Computed values

Q: What does r2SCAN on r2SCAN+rVV10 geometries give for a free film of brookite (Pbca) TiO2 (with water at a chemical potential of -1.5 eV from a free molecule's energy at 0 K, from bulk and surface energies alone) (remark: the same calculation in r2SCAN+rVV10 missed its lab check; probably wrong, as the bulk phases come out in the wrong order)?
A: The thickness above which it is more stable than the rutile (P42/mnm) phase (at that phase's density) is 3.8 nm.

Q: What does r2SCAN give for a Ga atom (bonded to 4 O at 1.82 to 1.87 Å) in amorphous InGaZnO$_4$ with a low mass density of 5.24 g cm⁻³ (defect-free, quenched sample 1) (remark: such values missed their lab check; a learned potential made the glass)?
A: The ⁷¹Ga C_Q is 12.7 MHz and the electric field gradient asymmetry parameter is 0.79.

Q: What does r2SCAN+rVV10 give for one CO molecule in non-crystalline SiO$_2$ of normal mass density from a bond-switching simulation (at one cell's bottleneck, in a ring of 10 Si and 10 O atoms, centred 2.5 Å from the nearest atom of the undisturbed glass, closest contact O to O 2.68 Å, at the transition state) (remark: the glass is a bond-switching model)?
A: The highest harmonic frequency of the guest (host atoms fixed) is 2160 cm-1, the harmonic wavenumber ν̃ of the 2nd highest guest mode in a rigid glass matrix is 300 cm-1, the harmonic vibrational frequency of the guest's 3rd highest mode with the glass atoms frozen is 200 cm-1, the guest harm. vib. freq. (4th highest, glass fixed) is 150 cm-1 and the guest harm. vib. freq. (5th highest, glass fixed) is 80 cm-1.

Task: estimate the PBEsol result for tetragonal (P42/nmc) HfO2 with Gd on 12.5% of the cation sites and compensating vacancies on 3.12% of the O sites (clamped to the polar phase's (001) plane at 0% biaxial strain, in its own lowest orientation, one quasi-random Hf28Gd4O62 cell) (remark: not checked against measurements; the tetragonal cell is distorted, and is tetragonal only on average).
Answer: ε$_∞$ (mean) 4.97